We ran r2SCAN on Mn2AlGe2 (C2/m) and found that its net spin moment is 0.0 Bohr magnetons per atom.

When GaIr₂OsMn₄ (I-4m2) is calculated with r2SCAN, by a search for non-collinear orders, the M_tot (noncollinear) is 0.00 μB per formula unit.

When strontium fluorosilicate (R-3) is calculated with PBE0, the atomic volume is 16 Å³ per atom.

When Ir₅Ni₅Ba₆Rb₄O₃₀ (R-3m) is calculated with r2SCAN, the bulk modulus B0 is 96 GPa.

When Pt₃CTe (I4/mmm) is calculated with r2SCAN+rVV10, the calculated density is 14.00 g/cm^3, the formation energy ΔEcp relative to the most competing phases is 556 meV per atom, the E_coh per atom is 5.31 eV atom⁻¹ and the density of states at the Fermi level is 0.54 per eV per atom.

We ran r2SCAN+rVV10 on Al3NTe3 (Imm2) and found that its E_form is -0.7 eV atom⁻¹.

We ran r2SCAN0 on cesium metaphosphate (P2₁2₁2₁) and found that its E_form is -2.5 eV atom⁻¹. As measured, CsPO3 (phase not stated) has a formation enthalpy of -296.7 kcal/mol (298 K).

When Au8Sb6Se17 (P-1) (no spin) is calculated with r2SCAN+rVV10, the calculated energy band gap is 0.6 eV.